Relaxed structures from a DFT study of Al(Me-amd)(CH3)2 adsorbed on Al-terminated NiAl(100)

They can include metastable forms and reference structures, such as a clean host or a free molecule. Learned potentials proposed many of the starting structures, and made any amorphous part.

A slab (Al49C6H15N2Ni36), relaxed in rev-vdW-DF2 with the first 48 atoms held:
108
Lattice="10.3862 0 0 -3.9947 9.5872 0 0 0 27.5" pbc="T T F"
Al 1.997 0.4 6
Al 5.992 1.198 6
Al -0.399 1.997 6
Al 3.595 2.796 6
Al 7.59 3.595 6
Al 1.198 4.394 6
Al 5.193 5.193 6
Al -1.198 5.992 6
Al 2.796 6.791 6
Al 6.791 7.59 6
Al 0.399 8.389 6
Al 4.394 9.188 6
Ni 0 0 7.44
Ni 3.995 0.799 7.44
Ni 7.989 1.598 7.44
Ni 1.598 2.397 7.44
Ni 5.593 3.196 7.44
Ni -0.799 3.995 7.44
Ni 3.196 4.794 7.44
Ni 7.19 5.593 7.44
Ni 0.799 6.392 7.44
Ni 4.794 7.19 7.44
Ni -1.598 7.989 7.44
Ni 2.397 8.788 7.44
Al 1.997 0.4 8.881
Al 5.992 1.198 8.881
Al -0.399 1.997 8.881
Al 3.595 2.796 8.881
Al 7.59 3.595 8.881
Al 1.198 4.394 8.881
Al 5.193 5.193 8.881
Al -1.198 5.992 8.881
Al 2.796 6.791 8.881
Al 6.791 7.59 8.881
Al 0.399 8.389 8.881
Al 4.394 9.188 8.881
Ni 0 0 10.321
Ni 3.995 0.799 10.321
Ni 7.989 1.598 10.321
Ni 1.598 2.397 10.321
Ni 5.593 3.196 10.321
Ni -0.799 3.995 10.321
Ni 3.196 4.794 10.321
Ni 7.19 5.593 10.321
Ni 0.799 6.392 10.321
Ni 4.794 7.19 10.321
Ni -1.598 7.989 10.321
Ni 2.397 8.788 10.321
Al 5.988 1.197 11.723
Al 7.578 3.586 11.735
Al -1.193 6.043 11.733
Al 0.369 8.38 11.742
Al 1.97 0.416 11.788
Al -0.39 1.978 11.763
Al 3.583 2.824 11.781
Al 1.244 4.417 11.773
Al 5.182 5.179 11.813
Al 2.827 6.761 11.788
Al 6.778 7.598 11.789
Al 4.412 9.145 11.767
Ni -0.799 4.047 13.032
Ni 4.005 0.818 13.133
Ni 2.353 8.776 13.106
Ni 7.974 1.552 13.171
Ni 5.62 3.158 13.22
Ni 7.235 5.584 13.2
Ni 1.566 2.489 13.301
Ni 0.83 6.396 13.267
Ni -1.665 8.044 13.334
Ni 3.21 4.783 13.428
Ni 4.845 7.092 13.356
Ni 6.366 9.553 13.355
Al -1.176 6.019 14.536
Al 0.406 8.441 14.537
Al 2.032 0.491 14.611
Al 5.989 1.158 14.568
Al -0.456 2.015 14.578
Al 3.628 2.741 14.644
Al 7.693 3.54 14.574
Al 2.789 6.838 14.648
Al 4.298 9.158 14.566
Al 1.058 4.412 14.712
Al 6.784 7.559 14.725
Al 5.313 5.052 14.765
N 9.096 3.089 16.04
C -0.347 4.223 16.381
N -1.187 5.521 16.454
H -3.409 8.712 16.662
Al 7.174 5.482 16.759
H 7.795 1.643 16.869
C 6.75 7.652 16.892
H 0.543 6.608 17.086
H -0.964 7.527 17.127
C 8.578 2.336 17.215
C -0.535 6.532 17.318
H 5.71 7.618 17.251
H 0.918 2.954 17.566
H 9.368 1.734 17.694
C 0.415 3.929 17.672
H 1.208 4.668 17.845
H -2.975 7.485 17.762
H 8.137 3.001 17.969
H -0.647 6.295 18.389
H -0.221 3.89 18.575
C 6.721 5.007 18.634
H 6.328 3.983 18.719
H 5.926 5.679 18.997
H 7.573 5.101 19.33

A slab (Al49C6H15N2Ni36), relaxed in rev-vdW-DF2 with the first 48 atoms held:
108
Lattice="10.3862 0 0 -3.9947 9.5872 0 0 0 27.5" pbc="T T F"
Al 1.997 0.4 6
Al 5.992 1.198 6
Al -0.399 1.997 6
Al 3.595 2.796 6
Al 7.59 3.595 6
Al 1.198 4.394 6
Al 5.193 5.193 6
Al -1.198 5.992 6
Al 2.796 6.791 6
Al 6.791 7.59 6
Al 0.399 8.389 6
Al 4.394 9.188 6
Ni 0 0 7.44
Ni 3.995 0.799 7.44
Ni 7.989 1.598 7.44
Ni 1.598 2.397 7.44
Ni 5.593 3.196 7.44
Ni -0.799 3.995 7.44
Ni 3.196 4.794 7.44
Ni 7.19 5.593 7.44
Ni 0.799 6.392 7.44
Ni 4.794 7.19 7.44
Ni -1.598 7.989 7.44
Ni 2.397 8.788 7.44
Al 1.997 0.4 8.881
Al 5.992 1.198 8.881
Al -0.399 1.997 8.881
Al 3.595 2.796 8.881
Al 7.59 3.595 8.881
Al 1.198 4.394 8.881
Al 5.193 5.193 8.881
Al -1.198 5.992 8.881
Al 2.796 6.791 8.881
Al 6.791 7.59 8.881
Al 0.399 8.389 8.881
Al 4.394 9.188 8.881
Ni 0 0 10.321
Ni 3.995 0.799 10.321
Ni 7.989 1.598 10.321
Ni 1.598 2.397 10.321
Ni 5.593 3.196 10.321
Ni -0.799 3.995 10.321
Ni 3.196 4.794 10.321
Ni 7.19 5.593 10.321
Ni 0.799 6.392 10.321
Ni 4.794 7.19 10.321
Ni -1.598 7.989 10.321
Ni 2.397 8.788 10.321
Al 1.189 4.385 11.738
Al 0.428 8.408 11.74
Al 1.994 0.395 11.758
Al 5.988 1.208 11.767
Al -0.411 1.984 11.756
Al 3.614 2.813 11.768
Al 7.567 3.599 11.787
Al 5.214 5.212 11.817
Al -1.22 5.957 11.751
Al 2.828 6.835 11.768
Al 6.77 7.555 11.787
Al 4.392 9.178 11.783
Ni 0.82 6.394 13.103
Ni -1.568 7.945 13.104
Ni 4.012 0.811 13.217
Ni 7.978 1.59 13.221
Ni 1.581 2.397 13.183
Ni 3.168 4.859 13.155
Ni -0.823 3.965 13.251
Ni 6.377 9.558 13.276
Ni 5.604 3.219 13.404
Ni 7.222 5.488 13.406
Ni 4.777 7.279 13.391
Ni 2.42 8.825 13.363
Al 0.359 8.324 14.543
Al 2.042 0.353 14.57
Al 5.921 1.198 14.631
Al -0.312 2 14.581
Al 3.499 2.859 14.557
Al 1.199 4.438 14.568
Al -1.119 6.002 14.576
Al 2.745 6.786 14.648
Al 6.885 7.574 14.589
Al 7.662 3.472 14.749
Al 5.134 5.228 14.662
Al 4.409 9.315 14.743
H 4.487 0.905 16.196
C 9.385 1.866 16.482
N 8.653 0.476 16.601
N 8.185 2.876 16.607
C 5.277 1.067 16.951
H 6.301 8.79 17.147
H -1.156 4.674 17.154
H 0.852 1.329 17.437
Al 7.191 1.435 17.408
H 0.515 3.055 17.443
H 4.87 1.906 17.549
C 8.4 4.036 17.508
H 7.486 4.652 17.499
H 4.674 8.153 17.488
C 5.291 9.067 17.501
H 5.212 0.144 17.561
C 0.046 2.067 17.566
H 8.605 3.738 18.547
H 5.367 9.416 18.541
H -0.329 1.991 18.601
C 7.192 1.432 19.379
H 6.845 0.462 19.772
H 8.174 1.629 19.837
H 6.497 2.192 19.774

A slab (Al49C6H15N2Ni36), relaxed in rev-vdW-DF2 with the first 48 atoms held:
108
Lattice="10.3862 0 0 -3.9947 9.5872 0 0 0 27.5" pbc="T T F"
Al 1.997 0.4 6
Al 5.992 1.198 6
Al -0.399 1.997 6
Al 3.595 2.796 6
Al 7.59 3.595 6
Al 1.198 4.394 6
Al 5.193 5.193 6
Al -1.198 5.992 6
Al 2.796 6.791 6
Al 6.791 7.59 6
Al 0.399 8.389 6
Al 4.394 9.188 6
Ni 0 0 7.44
Ni 3.995 0.799 7.44
Ni 7.989 1.598 7.44
Ni 1.598 2.397 7.44
Ni 5.593 3.196 7.44
Ni -0.799 3.995 7.44
Ni 3.196 4.794 7.44
Ni 7.19 5.593 7.44
Ni 0.799 6.392 7.44
Ni 4.794 7.19 7.44
Ni -1.598 7.989 7.44
Ni 2.397 8.788 7.44
Al 1.997 0.4 8.881
Al 5.992 1.198 8.881
Al -0.399 1.997 8.881
Al 3.595 2.796 8.881
Al 7.59 3.595 8.881
Al 1.198 4.394 8.881
Al 5.193 5.193 8.881
Al -1.198 5.992 8.881
Al 2.796 6.791 8.881
Al 6.791 7.59 8.881
Al 0.399 8.389 8.881
Al 4.394 9.188 8.881
Ni 0 0 10.321
Ni 3.995 0.799 10.321
Ni 7.989 1.598 10.321
Ni 1.598 2.397 10.321
Ni 5.593 3.196 10.321
Ni -0.799 3.995 10.321
Ni 3.196 4.794 10.321
Ni 7.19 5.593 10.321
Ni 0.799 6.392 10.321
Ni 4.794 7.19 10.321
Ni -1.598 7.989 10.321
Ni 2.397 8.788 10.321
Al -0.419 2.028 11.727
Al 1.183 4.386 11.72
Al 2.796 6.82 11.746
Al 2.049 0.404 11.763
Al 5.985 1.184 11.815
Al 3.632 2.778 11.77
Al 7.569 3.591 11.811
Al 5.214 5.164 11.773
Al -1.226 6.008 11.772
Al 6.791 7.564 11.756
Al 0.405 8.411 11.778
Al 4.37 9.182 11.755
Ni 0.027 0.038 13.018
Ni 3.174 4.806 13.115
Ni 0.799 6.39 13.112
Ni 1.607 2.399 13.201
Ni -0.836 4.021 13.224
Ni 4.791 7.16 13.196
Ni 7.977 1.579 13.294
Ni 7.183 5.587 13.344
Ni -1.654 8.014 13.293
Ni 4.025 0.774 13.358
Ni 5.648 3.122 13.363
Ni 2.417 8.818 13.38
Al -0.361 2.04 14.516
Al 1.21 4.446 14.492
Al 3.555 2.833 14.567
Al 5.125 5.163 14.603
Al -1.159 6.008 14.632
Al 2.799 6.762 14.582
Al 6.726 7.625 14.611
Al 0.379 8.296 14.587
Al 4.555 9.183 14.573
Al 1.905 0.412 14.67
Al 7.63 3.629 14.788
Al 6.023 1.167 14.862
N 5.925 8.774 16.054
C 0.549 0.266 16.364
N -0.17 1.624 16.45
H 4.784 0.387 16.929
C 5.716 0.98 16.865
Al 8.356 2.263 16.881
H 1.66 2.671 16.868
H 4.494 7.485 16.924
C 0.622 2.594 17.246
H 0.177 3.603 17.157
C 5.285 8.176 17.254
H 5.519 1.932 17.385
H 6.456 0.408 17.451
H -2.261 8.489 17.527
C -2.673 9.506 17.636
H 2.18 0.589 17.781
H 5.996 7.601 17.867
H 4.821 8.95 17.889
H 0.65 2.322 18.311
H -3.285 9.531 18.556
C 8.096 2.192 18.841
H 7.09 2.531 19.125
H 8.243 1.187 19.268
H 8.822 2.864 19.329

A slab (Al49C6H15N2Ni36), relaxed in rev-vdW-DF2 with the first 48 atoms held:
108
Lattice="10.3862 0 0 -3.9947 9.5872 0 0 0 27.5" pbc="T T F"
Al 1.997 0.4 6
Al 5.992 1.198 6
Al -0.399 1.997 6
Al 3.595 2.796 6
Al 7.59 3.595 6
Al 1.198 4.394 6
Al 5.193 5.193 6
Al -1.198 5.992 6
Al 2.796 6.791 6
Al 6.791 7.59 6
Al 0.399 8.389 6
Al 4.394 9.188 6
Ni 0 0 7.44
Ni 3.995 0.799 7.44
Ni 7.989 1.598 7.44
Ni 1.598 2.397 7.44
Ni 5.593 3.196 7.44
Ni -0.799 3.995 7.44
Ni 3.196 4.794 7.44
Ni 7.19 5.593 7.44
Ni 0.799 6.392 7.44
Ni 4.794 7.19 7.44
Ni -1.598 7.989 7.44
Ni 2.397 8.788 7.44
Al 1.997 0.4 8.881
Al 5.992 1.198 8.881
Al -0.399 1.997 8.881
Al 3.595 2.796 8.881
Al 7.59 3.595 8.881
Al 1.198 4.394 8.881
Al 5.193 5.193 8.881
Al -1.198 5.992 8.881
Al 2.796 6.791 8.881
Al 6.791 7.59 8.881
Al 0.399 8.389 8.881
Al 4.394 9.188 8.881
Ni 0 0 10.321
Ni 3.995 0.799 10.321
Ni 7.989 1.598 10.321
Ni 1.598 2.397 10.321
Ni 5.593 3.196 10.321
Ni -0.799 3.995 10.321
Ni 3.196 4.794 10.321
Ni 7.19 5.593 10.321
Ni 0.799 6.392 10.321
Ni 4.794 7.19 10.321
Ni -1.598 7.989 10.321
Ni 2.397 8.788 10.321
Al 5.986 1.191 11.719
Al 7.572 3.623 11.744
Al 1.187 4.378 11.737
Al 2.824 6.791 11.744
Al -0.366 1.958 11.786
Al 3.581 2.773 11.772
Al 5.205 5.19 11.786
Al -1.228 6.031 11.759
Al 6.8 7.635 11.844
Al 0.37 8.403 11.762
Al 4.44 9.156 11.763
Al 1.973 0.401 11.856
Ni 7.972 1.581 13.031
Ni -0.836 4.027 13.146
Ni 3.156 4.747 13.145
Ni 0.809 6.409 13.102
Ni 4.109 0.814 13.23
Ni 2.388 8.797 13.207
Ni 1.563 2.425 13.31
Ni 5.604 3.131 13.257
Ni 4.843 7.148 13.33
Ni 7.191 5.62 13.351
Ni -1.621 8.021 13.355
Ni 0.153 0.083 13.859
Al 2.771 6.734 14.529
Al 4.312 9.163 14.537
Al -0.596 2.17 14.617
Al 3.595 2.839 14.648
Al 7.574 3.597 14.587
Al 1.172 4.45 14.586
Al 5.117 5.106 14.613
Al -1.106 5.983 14.579
Al 0.461 8.346 14.622
Al 2.277 0.494 14.734
Al 6.109 1.2 14.659
Al 6.803 7.497 14.798
N 8.372 2.521 16.077
Al 10.237 0.013 16.415
C 7.418 1.372 16.37
N 8.231 0.059 16.47
H 6.406 6.462 16.89
H -0.746 3.95 16.979
C 6.741 7.511 16.977
H 2.52 8.544 17.115
H 4.046 7.664 17.199
C 8.841 3.256 17.282
H -2.597 7.513 17.314
C 3.592 8.654 17.355
H 6.102 2.634 17.504
C 6.603 1.66 17.629
H 8.034 3.852 17.739
H 5.804 0.919 17.766
H 1.064 1.921 17.751
H 6.137 7.872 17.832
C 0.824 0.861 17.921
H 9.249 2.575 18.041
H 1.781 0.339 18.087
H 3.688 8.923 18.42
H 7.2 1.697 18.557
H 0.244 0.787 18.859

A slab (Al49C6H15N2Ni36), relaxed in rev-vdW-DF2 with the first 48 atoms held:
108
Lattice="10.3862 0 0 -3.9947 9.5872 0 0 0 27.5" pbc="T T F"
Al 1.997 0.4 6
Al 5.992 1.198 6
Al -0.399 1.997 6
Al 3.595 2.796 6
Al 7.59 3.595 6
Al 1.198 4.394 6
Al 5.193 5.193 6
Al -1.198 5.992 6
Al 2.796 6.791 6
Al 6.791 7.59 6
Al 0.399 8.389 6
Al 4.394 9.188 6
Ni 0 0 7.44
Ni 3.995 0.799 7.44
Ni 7.989 1.598 7.44
Ni 1.598 2.397 7.44
Ni 5.593 3.196 7.44
Ni -0.799 3.995 7.44
Ni 3.196 4.794 7.44
Ni 7.19 5.593 7.44
Ni 0.799 6.392 7.44
Ni 4.794 7.19 7.44
Ni -1.598 7.989 7.44
Ni 2.397 8.788 7.44
Al 1.997 0.4 8.881
Al 5.992 1.198 8.881
Al -0.399 1.997 8.881
Al 3.595 2.796 8.881
Al 7.59 3.595 8.881
Al 1.198 4.394 8.881
Al 5.193 5.193 8.881
Al -1.198 5.992 8.881
Al 2.796 6.791 8.881
Al 6.791 7.59 8.881
Al 0.399 8.389 8.881
Al 4.394 9.188 8.881
Ni 0 0 10.321
Ni 3.995 0.799 10.321
Ni 7.989 1.598 10.321
Ni 1.598 2.397 10.321
Ni 5.593 3.196 10.321
Ni -0.799 3.995 10.321
Ni 3.196 4.794 10.321
Ni 7.19 5.593 10.321
Ni 0.799 6.392 10.321
Ni 4.794 7.19 10.321
Ni -1.598 7.989 10.321
Ni 2.397 8.788 10.321
Al -0.38 2.025 11.739
Al 2.817 6.793 11.738
Al 4.392 9.147 11.733
Al 2.014 0.419 11.791
Al 5.947 1.19 11.776
Al 3.588 2.769 11.805
Al 7.576 3.619 11.767
Al 1.205 4.372 11.751
Al 5.213 5.178 11.791
Al -1.214 6.001 11.752
Al 6.795 7.591 11.806
Al 0.394 8.417 11.769
Ni 7.979 1.555 13.035
Ni 0.816 6.397 13.122
Ni 10.333 0.073 13.194
Ni -0.799 4.027 13.188
Ni 3.182 4.78 13.167
Ni -1.591 7.988 13.213
Ni 5.628 3.147 13.329
Ni 4.832 7.17 13.277
Ni 2.403 8.785 13.262
Ni 4.018 0.811 13.414
Ni 1.543 2.384 13.398
Ni 7.208 5.622 13.367
Al 2.783 6.744 14.521
Al 1.944 0.341 14.609
Al -0.565 2.041 14.595
Al 3.585 2.846 14.647
Al 7.64 3.572 14.602
Al 1.176 4.446 14.593
Al 5.169 5.17 14.635
Al -1.131 6.017 14.606
Al 0.416 8.339 14.61
Al 4.407 9.149 14.584
Al 6.128 1.183 14.707
Al 6.809 7.638 14.746
N 8.46 2.466 16.068
C 7.479 1.359 16.398
N 8.242 0.02 16.504
H -0.585 3.855 16.934
H 2.376 8.625 16.874
Al 6.19 9.132 17.038
H 1.144 1.954 17.085
H 3.82 7.607 17.098
C 3.418 8.621 17.245
C 8.98 3.196 17.256
H 6.245 2.698 17.548
C 1.033 1.009 17.635
H 2.041 0.558 17.707
C 6.693 1.699 17.664
H 8.207 3.831 17.717
H 5.86 1.001 17.818
H -1.012 2.507 18.013
H 5.68 6.81 18.218
H 3.406 8.825 18.327
C 6.176 7.757 18.477
H 7.306 1.704 18.583
H 0.742 1.265 18.672
H 7.229 7.52 18.707
H 5.719 8.137 19.408

A slab (Al49C6H15N2Ni36), relaxed in rev-vdW-DF2 with the first 48 atoms held:
108
Lattice="10.3862 0 0 -3.9947 9.5872 0 0 0 27.5" pbc="T T F"
Al 1.997 0.4 6
Al 5.992 1.198 6
Al -0.399 1.997 6
Al 3.595 2.796 6
Al 7.59 3.595 6
Al 1.198 4.394 6
Al 5.193 5.193 6
Al -1.198 5.992 6
Al 2.796 6.791 6
Al 6.791 7.59 6
Al 0.399 8.389 6
Al 4.394 9.188 6
Ni 0 0 7.44
Ni 3.995 0.799 7.44
Ni 7.989 1.598 7.44
Ni 1.598 2.397 7.44
Ni 5.593 3.196 7.44
Ni -0.799 3.995 7.44
Ni 3.196 4.794 7.44
Ni 7.19 5.593 7.44
Ni 0.799 6.392 7.44
Ni 4.794 7.19 7.44
Ni -1.598 7.989 7.44
Ni 2.397 8.788 7.44
Al 1.997 0.4 8.881
Al 5.992 1.198 8.881
Al -0.399 1.997 8.881
Al 3.595 2.796 8.881
Al 7.59 3.595 8.881
Al 1.198 4.394 8.881
Al 5.193 5.193 8.881
Al -1.198 5.992 8.881
Al 2.796 6.791 8.881
Al 6.791 7.59 8.881
Al 0.399 8.389 8.881
Al 4.394 9.188 8.881
Ni 0 0 10.321
Ni 3.995 0.799 10.321
Ni 7.989 1.598 10.321
Ni 1.598 2.397 10.321
Ni 5.593 3.196 10.321
Ni -0.799 3.995 10.321
Ni 3.196 4.794 10.321
Ni 7.19 5.593 10.321
Ni 0.799 6.392 10.321
Ni 4.794 7.19 10.321
Ni -1.598 7.989 10.321
Ni 2.397 8.788 10.321
Al 7.624 3.601 11.747
Al 5.199 5.19 11.745
Al -1.224 5.99 11.735
Al 2.81 6.793 11.736
Al 1.99 0.44 11.804
Al 5.972 1.168 11.758
Al -0.38 2.011 11.798
Al 3.58 2.765 11.784
Al 1.203 4.349 11.768
Al 6.78 7.606 11.79
Al 0.392 8.427 11.755
Al 4.402 9.185 11.773
Ni 0.773 6.392 13.024
Ni 5.64 3.167 13.109
Ni 7.958 1.598 13.167
Ni 3.199 4.796 13.178
Ni 7.193 5.594 13.208
Ni -1.595 8.018 13.209
Ni 0.016 0.025 13.288
Ni -0.757 4.051 13.325
Ni 4.772 7.157 13.265
Ni 2.399 8.743 13.255
Ni 3.946 0.775 13.377
Ni 1.618 2.407 13.462
Al 5.997 1.193 14.596
Al -0.472 2.021 14.625
Al 3.695 2.861 14.6
Al 7.567 3.583 14.573
Al 1.231 4.56 14.643
Al 5.221 5.129 14.576
Al -1.235 6.046 14.584
Al 2.778 6.752 14.582
Al 0.445 8.298 14.607
Al 4.376 9.21 14.612
Al 6.706 7.557 14.661
Al 1.976 0.311 14.785
N 1.662 6.009 16.069
C 0.606 7.098 16.35
N -0.779 6.496 16.474
H 2.688 1.342 16.809
Al -2.359 7.707 16.825
C 2.056 0.435 16.885
H 3.082 4.705 16.925
H -0.271 4.516 17.135
H 1.081 0.747 17.293
C 2.382 5.486 17.262
C -0.886 5.375 17.448
H -1.929 5.019 17.482
H 2.038 8.277 17.472
C 1.01 7.896 17.587
H 0.372 8.78 17.705
H -1.415 9.478 17.694
H 2.98 6.265 17.763
H 1.703 5.039 18.002
H -0.595 5.686 18.463
H 0.968 7.321 18.53
C -2.88 7.557 18.727
H 7.042 6.58 18.938
H 6.757 8.328 18.97
H -2.038 7.682 19.429
